First-principles data

La6PdSe5 (space group C2/m)
functional: r2SCAN+rVV10
La 5d electron count per atom (filled states): 2.1
barycentre of the filled part of the La 5d band referenced to the Fermi energy: -2.85 eV
La 4f electron count per atom (filled states): 0.2
barycentre of the filled part of the La 4f band referenced to the Fermi energy: -2.59 eV
Pd 4d electron count per atom (filled states): 9.2
barycentre of the filled part of the Pd 4d band referenced to the Fermi energy: -3.41 eV

alpha-Al3Dy
functional: DFT (r2SCAN)
Dy 5d electron count per atom (filled states): 2.7
barycentre of the filled part of the Dy 5d band referenced to the Fermi energy: -2.46 eV
Al 3p electron count per atom (filled states): 2.0
barycentre of the filled part of the Al 3p band referenced to the Fermi energy: -3.29 eV

TaNbPt14 (space group P4/mmm)
functional: DFT (r2SCAN)
Ta 5d electron count per atom (filled states): 3.7
barycentre of the filled part of the Ta 5d band referenced to the Fermi energy: -4.07 eV
Nb 4d electron count per atom (filled states): 4.0
barycentre of the filled part of the Nb 4d band referenced to the Fermi energy: -3.92 eV
Pt 5d electron count per atom (filled states): 8.9
barycentre of the filled part of the Pt 5d band referenced to the Fermi energy: -3.54 eV

FePSe (space group P21/c)
functional: DFT (r2SCAN)
Fe 3d electron count per atom (filled states): 7.0
Fe 3d-band center vs. VBM (occupied states): -1.63 eV
P 3p electron count per atom (filled states): 3.4
P 3p-band center vs. VBM (occupied states): -3.67 eV
Se 4p electron count per atom (filled states): 4.2
Se 4p-band center vs. VBM (occupied states): -4.58 eV

InIr2Si (space group P2/m)
functional: DFT (r2SCAN)
Ir 5d electron count per atom (filled states): 8.1
barycentre of the filled part of the Ir 5d band referenced to the Fermi energy: -3.45 eV
In 5s electron count per atom (filled states): 1.0
barycentre of the filled part of the In 5s band referenced to the Fermi energy: -6.98 eV
In 5p electron count per atom (filled states): 2.1
barycentre of the filled part of the In 5p band referenced to the Fermi energy: -4.56 eV

Ba2Pd4PtSb3 (space group P-4m2)
functional: DFT (r2SCAN)
Sb 5s electron count per atom (filled states): 1.7
barycentre of the filled part of the Sb 5s band referenced to the Fermi energy: -9.63 eV
Sb 5p electron count per atom (filled states): 3.7
barycentre of the filled part of the Sb 5p band referenced to the Fermi energy: -3.10 eV

BaIn2Pd4Sn (space group R-3m)
functional: DFT (r2SCAN)
Ba 5p electron count per atom (filled states): 6.0
barycentre of the filled part of the Ba 5p band referenced to the Fermi energy: -13.70 eV
Pd 4d electron count per atom (filled states): 9.4
barycentre of the filled part of the Pd 4d band referenced to the Fermi energy: -3.10 eV
In 5s electron count per atom (filled states): 1.3
barycentre of the filled part of the In 5s band referenced to the Fermi energy: -5.71 eV

BiSe7Sn5 (space group Cmcm)
functional: r2SCAN+rVV10
Bi 6s electron count per atom (filled states): 2.0
barycentre of the filled part of the Bi 6s band referenced to the Fermi energy: -11.03 eV
Bi 6p electron count per atom (filled states): 2.4
Sn 5s electron count per atom (filled states): 1.8
barycentre of the filled part of the Sn 5s band referenced to the Fermi energy: -6.03 eV
Sn 5p electron count per atom (filled states): 1.8

Cu6In6Y (space group Immm)
functional: DFT (r2SCAN)
In 5p electron count per atom (filled states): 2.4
barycentre of the filled part of the In 5p band referenced to the Fermi energy: -3.58 eV

PtSbV6 (space group Pm-3)
functional: DFT (r2SCAN)
Sb 5p electron count per atom (filled states): 3.7
barycentre of the filled part of the Sb 5p band referenced to the Fermi energy: -4.72 eV

C15H14ClCuN3O6 (space group P-1)
functional: r2SCAN+rVV10
C 2p electron count per atom (filled states): 2.7
C 2p-band center vs. VBM (occupied states): -5.04 eV
O 2p electron count per atom (filled states): 4.6
O 2p-band center vs. VBM (occupied states): -3.95 eV
Cl 3p electron count per atom (filled states): 5.1
Cl 3p-band center vs. VBM (occupied states): -3.35 eV

CsHgRhF6 (space group P312)
functional: DFT (r2SCAN)
Cs 5p electron count per atom (filled states): 6.0
Cs 5p-band center vs. VBM (occupied states): -6.58 eV
Hg 5d electron count per atom (filled states): 9.9
Hg 5d-band center vs. VBM (occupied states): -5.34 eV
Rh 4d electron count per atom (filled states): 7.0
Rh 4d-band center vs. VBM (occupied states): -1.75 eV

As2BaO6 (space group P-31m)
functional: DFT (r2SCAN)
O 2p electron count per atom (filled states): 5.0
O 2p-band center vs. VBM (occupied states): -2.09 eV

Al4AuBa2Pd (space group Amm2)
functional: DFT (r2SCAN)
Ba 5p electron count per atom (filled states): 6.0
barycentre of the filled part of the Ba 5p band referenced to the Fermi energy: -13.91 eV
Pd 4d electron count per atom (filled states): 9.4
barycentre of the filled part of the Pd 4d band referenced to the Fermi energy: -3.79 eV
Au 5d electron count per atom (filled states): 9.6
barycentre of the filled part of the Au 5d band referenced to the Fermi energy: -5.69 eV

monoclinic ScOF (space group P21/c)
functional: DFT (r2SCAN)
Sc 3d electron count per atom (filled states): 1.1
Sc 3d-band center vs. VBM (occupied states): -2.67 eV
O 2p electron count per atom (filled states): 5.0
O 2p-band center vs. VBM (occupied states): -1.64 eV
F 2p electron count per atom (filled states): 5.6
F 2p-band center vs. VBM (occupied states): -3.74 eV

Ba2IrRuSi2 (space group P-4m2)
functional: r2SCAN+rVV10
Si 3p electron count per atom (filled states): 3.1
barycentre of the filled part of the Si 3p band referenced to the Fermi energy: -3.10 eV